Simulation summary

Calculations on BaSrMn2O6 in P63/mmc with r2SCAN+U yield an average volume per atom of 12.2 A^3/atom.